Crystal; Symmetry; Method; Remark; Net moment [μB/atom]
orthorhombic Hf3Bi2Sb; Cmcm; r2SCAN+rVV10; -; 0.00
tetragonal ScTiSn; P4/nmm; DFT-r2SCAN; the magnetic order is undecided; 0.00
orthorhombic Y3C; Immm; optB86b-vdW; -; 0.00
triclinic LaNi4(AsO3)(AsO5)(AsO4); P1; r2SCAN+U+rVV10; -; 0.00